First-principles data

| Compound | System | Theory | Remark | Result |
|---|---|---|---|---|
| amorphous indium zinc oxide with an atomic In:Zn ratio of 1:3 | O atom (of those within 4 Å) whose 1s level changes most at an O vacancy holding two H (charge 0) | HSE06 on r²SCAN geometries | such values missed their lab check; a learned potential made the glass; some sites include a lasting rearrangement of the glass | size of the quadrupole coupling C_Q of ¹⁷O (mean over 4 sites) 4.45 MHz; size of the quadrupole coupling C_Q of ¹⁷O (lowest of 4 sites) 3.56 MHz; size of the quadrupole coupling C_Q of ¹⁷O (highest of 4 sites) 5.14 MHz; scatter (1σ) of the size of the quadrupole coupling C_Q of ¹⁷O (over 4 sites) 0.73 MHz |
| amorphous indium gallium oxide with an atomic In:Ga ratio of 1:5 | hydroxyl's O at interstitial H (charge +1) | HSE06 on r²SCAN geometries | such values missed their lab check; a learned potential made the glass; some sites include a lasting rearrangement of the glass | size of the quadrupole coupling C_Q of ¹⁷O (mean over 8 sites) 6.35 MHz; size of the quadrupole coupling C_Q of ¹⁷O (lowest of 8 sites) 5.00 MHz; size of the quadrupole coupling C_Q of ¹⁷O (highest of 8 sites) 7.62 MHz; scatter (1σ) of the size of the quadrupole coupling C_Q of ¹⁷O (over 8 sites) 1.05 MHz; size of the quadrupole coupling C_Q of ¹⁷O (mean over the 4 sites where it's bonded to 2 Ga) 6.85 MHz; size of the quadrupole coupling C_Q of ¹⁷O (mean over the 3 sites where it's bonded to 1 In and 1 Ga) 6.04 MHz |